Simulation summary

gas-phase dissociative ionization e⁻ + GeCl3(SMe) → GeCl3⁺ + SMe + 2 e⁻ / CCSD(T)//ωB97X-D3(BJ) (remark: not checked against measurements) / thermodynamic threshold (T = 0 K): 11.57 eV
gas-phase dissociative ionization e⁻ + Te(NEtMe)2 → Te(NEtMe) + NEtMe⁺ (rearranged) + 2 e⁻ / r2SCAN-D4//ωB97X-D3(BJ) (remark: not checked against measurements) / thermodynamic threshold (T = 0 K): 6.81 eV
gas-phase dissociative ionization e⁻ + PtMe3(NH2) → PtMe2(NH2) + CH3⁺ + 2 e⁻ / ωB97M-V//ωB97X-D3(BJ) (remark: not checked against measurements) / thermodynamic threshold (T = 0 K): 11.72 eV
the gas-phase dissociative electron attachment e⁻ + Sc(iPr)Cl2 → ScCl2 + iPr⁻ / ωB97M-V//ωB97X-D3(BJ) (remark: not checked against measurements; unsure, as CCSD(T) disagrees) / thermodynamic threshold (T = 0 K): 2.94 eV
gas-phase ion-pair formation e⁻ + V(O)Et3 → V(O)Et2⁻ (rearranged) + C2H5⁺ + e⁻ / B2GP-PLYP-D3(BJ)//ωB97X-D3(BJ) (remark: not checked against measurements) / thermodynamic threshold (T = 0 K): 9.58 eV
gas-phase dissociative ionization e⁻ + SeCl(OSiMe3) → SeCl⁺ + OSiMe3 + 2 e⁻ / B2GP-PLYP-D3(BJ)//ωB97X-D3(BJ) (remark: not checked against measurements) / thermodynamic threshold (T = 0 K): 12.18 eV
e + Cr(CO)₅(N₂) → N₂ + Cr(CO)₅+ + 2e (dissociative ionization, gas phase) / r2SCAN-D4//ωB97X-D3(BJ) (remark: a ground state's spin is unsure) / thermodynamic threshold (T = 0 K): 9.39 eV
gas-phase dissociative electron attachment e⁻ + Co(NH2)(cod) → Co(cod) + NH2⁻, cod: 1,5-cyclooctadiene / B2GP-PLYP-D3(BJ)//ωB97X-D3(BJ) (remark: not checked against measurements; spin-contaminated) / thermodynamic threshold (T = 0 K): 2.53 eV
gas-phase dissociative ionization e⁻ + AsMe2(tBu) → AsMe(tBu)⁺ + CH3 + 2 e⁻ / B2GP-PLYP-D3(BJ)//ωB97X-D3(BJ) (remark: not checked against measurements) / thermodynamic threshold (T = 0 K): 10.02 eV
the gas-phase ion-pair formation e⁻ + Pt(NH2)(acac) → Pt(acac)⁺ + NH2⁻ + e⁻, acac: acetylacetonato / r2SCAN-D4//ωB97X-D3(BJ) (remark: not checked against measurements) / thermodynamic threshold (T = 0 K): 10.05 eV
gas-phase dissociative electron attachment e⁻ + Ge(hmds)(OH) → Ge(hmds)⁻ + OH, hmds: bis(trimethylsilyl)amido / PBE0-D3(BJ)//ωB97X-D3(BJ) (remark: not checked against measurements) / thermodynamic threshold (T = 0 K): 3.35 eV
the gas-phase ion-pair formation e⁻ + Se(NH2)(NHtBu) → Se(NHtBu)⁺ + NH2⁻ + e⁻ / PBE0-D3(BJ)//ωB97X-D3(BJ) (remark: not checked against measurements) / thermodynamic threshold (T = 0 K): 9.40 eV
the gas-phase dissociative electron attachment e⁻ + MoF5(hmds) → MoF5⁻ + hmds, hmds: bis(trimethylsilyl)amido / PBE0-D3(BJ)//ωB97X-D3(BJ) (remark: not checked against measurements) / thermodynamic threshold (T = 0 K): -0.80 eV
gas-phase ion-pair formation e⁻ + SbH(iPr)2 → SbH(iPr)⁻ + iPr⁺ + e⁻ / PBE0-D3(BJ)//ωB97X-D3(BJ) (remark: not checked against measurements) / thermodynamic threshold (T = 0 K): 8.33 eV
gas-phase dissociative electron attachment e⁻ + Nb(O)Et3 → Nb(O)Et2⁻ (rearranged) + C2H5 / PBE0-D3(BJ)//ωB97X-D3(BJ) (remark: not checked against measurements; a ground state's spin is unsure) / thermodynamic threshold (T = 0 K): 2.05 eV
gas-phase dissociative electron attachment e⁻ + SbCl2(NEtMe) → SbCl(NEtMe) + Cl⁻ / CCSD(T)//ωB97X-D3(BJ) (remark: not checked against measurements) / thermodynamic threshold (T = 0 K): -0.02 eV